Formula & Case & Functional & Remark & Result \\
\hline
centrosymmetric orthorhombic HfO$_{2}$ (Pbcn) & coherent with the (001) plane of the polar phase at +1% biaxial strain, in its own most stable orientation & DFT-LDA & not checked against measurements & shortest edge of the pseudocubic cell 5.027 Å; middle edge of the pseudocubic cell 5.234 Å; longest edge of the pseudocubic cell 5.514 Å \\
amorphous In-Ga-Zn oxide (In:Ga:Zn = 2:2:1) & O atom (bonded to 1 In, 2 Ga and 1 Zn at 1.82 to 2.25 Å), defect-free, quenched sample 7 & r2SCAN with semicore states & such values missed their lab check; a learned potential made the glass & quadrupole coupling C_Q of ¹⁷O 3.84 MHz \\